Calculated properties

compound  symmetry  system  theory  result
Ba-Pd-Au compound BaPd3Au2  P6/mmm, #191  -  r2SCAN  modulus of elasticity in shear 42 GPa; modulus of elasticity in tension 111 GPa
Na-Ba-Pd compound Na2Ba3Pd  Cmmm, #65  -  r2SCAN  heat of formation -0.23 eV atom⁻¹
Y3In2Ga3O12  Ia-3d  -  r²SCANh  magnetic moment per atom 0.00 μ_B/atom
Ag2ZnIn2S5  C2221  temperature: 900, bands: hse06, carriers: holes, doping: 19  r²SCAN's bands fitted to HSE06's (with spin-orbit coupling)  E_g of the adopted band structure in HSE06 with spin-orbit interaction 1.72 eV